Computed values

## Cs5RbIn2Bi2As2 (C2/m), temperature: 300
r2SCAN+rVV10 results
LTC in the direction of easiest heat flow at 300 K from the phonon Boltzmann equation at the r2SCAN level: 0.38 W/m·K
average lattice thermal conductivity κL at 300 K without isotope scattering (Boltzmann transport equation, r2SCAN): 0.26 W/m·K
4-phonon to total scattering rate ratio for heat-carrying modes (phonon BTE, r2SCAN, 300 K): 18.2 %
Λ at κ_cum/κL = 0.5 (r2SCAN phonon BTE, 300 K): 6.1 nm
lattice thermal conductivity along the a axis at 300 K from the Boltzmann transport equation with r2SCAN: 0.18 W/m·K
lattice thermal cond. κ_latt ∥ b (T = 300 K, r2SCAN, Boltzmann eq.): 0.38 W/m·K